First-principles data

## monoclinic Mg6SSe5 [C2/m, no. 12]
r2SCAN results
volume: 19.9 Å³/atom

## cubic InZnBa2 (110) surface [Fm-3m, no. 225], 5.8 Å slab
r²SCAN+SOC results
surface energy: 0.46 J/m2

## cubic WK3S4 [I-43m, no. 217], neutral sulfur-on-tungsten antisite, supercell size: 32 atoms
r2SCAN results
mean outward shift of the defect site's first shell of neighbours: 0.097 Å
largest shift of a host atom: 0.097 Å

## tetragonal AlZn3Ca (100) surface [I4mm, no. 107], 8.3 Å slab
SOGGA results
density of states within about 0.2 eV of the Fermi level: 0.495 states/eV per atom

## trigonal MgRaSbH [P3m1, no. 156]
HSE06 results
volume: 27.1 Å³/atom

## tetragonal CuThAsO [P4/nmm, no. 129]
PBEsol results
lowest optical phonon at the zone centre (negative if imaginary): 78.05 cm⁻¹

## Sr2Pt3PdAl4 [P-4m2], neutral Al-on-Pt antisite (4-fold site), 30-atom cell
r²SCAN+D3(BJ) results
density of states within about 0.4 eV of the Fermi level: 0.463 states/eV per atom

## monoclinic Pd5V2 (110) surface [C2/c, no. 15], 8.7 Å slab
HSE06 results
remark: doubtful
work function: 4.43 eV